- tetragonal CHN (I4mm): LDA V/N 10.6 A^3/atom